DFT results

With HSE06-D3(BJ)//r²SCAN+rVV10 with a ωB97M-V cluster correction, we obtain for the etch step (*Si)GeH2(OH) + H2O(g) → *SiH + GeH2(OH)2(g) (H2O breaking the last Ge-Si back bond) on Si(111):H (1 H per top Si) (in-plane cell area of 1.15 nm²) (remark: not checked against measurements; the reference surface relaxed to a lower form) a pre-reaction adsorption energy (negative = favorable) of -0.34 eV, an energy of reaction for infinitely separated reactants and products of 0.16 eV, an energy change on forming the adsorbed products from the separated reactants of -0.06 eV and a desorption energy E_des of the volatile product of 0.22 eV.

Calculations on the ligand transfer F* + Zn(CH3)2 → CH3* + ZnF(CH3), which hands CH3 to a top Si atom (originally bonded to 3 O and 1 F) on (101) surface of α-cristobalite SiO2 with 4.9 F/nm² (cell area 1.63 nm²) with ωB97M-V//r²SCAN+rVV10 (remark: not checked against measurements) yield a pre-reaction adsorption energy, negative for a bound state of -0.36 eV, a reaction energy at infinite separation of both reactants and products of 0.23 eV, an energy of the adsorbed product state with respect to the separated reactants of -0.25 eV and a desorption energy of the volatile product of 0.48 eV.